Simulation summary

DFT-PBEsol run on MgAl3GeN5 (P2_1) finished: total magnetic moment per atom = 0.0 μB per atom
r²SCAN+rVV10 run on Ba4Pt3Si16P4 (P-43n) finished: total magnetic moment per atom = 0.0 μB per atom
r²SCAN+U+rVV10 run on Cu(CO)(PF6) (P213) finished: total magnetic moment per atom = 0.0 μB per atom
r²SCAN+rVV10 run on Sb2TeSeS (R3m) finished: total magnetic moment per atom = 0.0 μB per atom
r²SCAN+rVV10 run on InTaCl3 (R-3) finished: total magnetic moment per atom = 0.0 μB per atom
DFT-PBEsol run on Sc6RuSe2 (P-62m) finished: total magnetic moment per atom = 0.0 μB per atom
DFT (r2SCAN) run on monazite-type ThSiO4 finished: total magnetic moment per atom = 0.0 μB per atom
DFT (r2SCAN) run on TaPt3 (Pmmn) finished: total magnetic moment per atom = 0.0 μB per atom
DFT (r2SCAN) run on Sr2Hf7O16 (R-3) finished: total magnetic moment per atom = 0.0 μB per atom
DFT (r2SCAN) run on LaMnB4 (Cmmm) finished: total magnetic moment per atom = 0.0 μB per atom
DFT (r2SCAN) run on Zr3NbN4 (C2/m) finished: total magnetic moment per atom = 0.0 μB per atom
DFT (r2SCAN) run on Ta2PbC (P6_3/mmc) finished: total magnetic moment per atom = 0.0 μB per atom
DFT (r2SCAN) run on PbAl2Te4 (Pccn) finished: total magnetic moment per atom = 0.0 μB per atom
r²SCAN+U run on GaCrTeO6 (P42nm) finished: total magnetic moment per atom = 0.0 μB per atom
r²SCAN+U run on Sr6Ni5O15 (P321) (remark: the magnetic order is undecided) finished: total magnetic moment per atom = 0.1 μB per atom
r²SCAN+rVV10 run on KTlGa2Te3 (P2/m) finished: total magnetic moment per atom = 0.0 μB per atom